DFT results

(O$_{2}$)_i in amorphous In–Ga–Zn–O (In:Ga:Zn = 4:2:3) was studied in r2SCAN meta-GGA (remark: a learned potential made the glass; not checked against measurements, and a related check on crystals missed), where its standard deviation of the (0/-2) charge transition level across sites adjacent to voids equals 0.24 eV and its standard deviation of the (0/-1) charge transition level across sites adjacent to voids equals 0.19 eV.

the molecular O$_{2}$ interstitial defect in amorphous GaZnO (Ga/Zn = 1/1) was studied in HSE06 hybrid DFT (remark: a learned potential made the glass; not checked against measurements, and a related check on crystals missed), where its standard deviation of the (0/-2) charge transition level across sites adjacent to voids equals 0.13 eV, its standard deviation of the (0/-1) charge transition level across sites adjacent to voids equals 0.25 eV and its standard deviation of the (-1/-2) charge transition level across sites adjacent to voids equals 0.30 eV.

the molecular O$_{2}$ interstitial defect in amorphous GaZnO (Ga/Zn = 1/2) was studied in HSE06 hybrid DFT (remark: a learned potential made the glass; not checked against measurements, and a related check on crystals missed), where its standard deviation of the (0/-2) charge transition level across sites adjacent to voids equals 0.12 eV, its standard deviation of the (0/-1) charge transition level across sites adjacent to voids equals 0.23 eV and its standard deviation of the (-1/-2) charge transition level across sites adjacent to voids equals 0.11 eV.